| Formula | Case | Theory | Remark | Energy of the solute at its most stable segregation site minus that on a substitutional site in bulk WSi2 [eV] |
|---|---|---|---|---|
| substitutional Ag on W sites at the (112)[1-10] symmetric tilt grain boundary of C11b-WSi2 | one solute atom per 0.82 nm² | RPBE | not checked against measurements | -0.94 |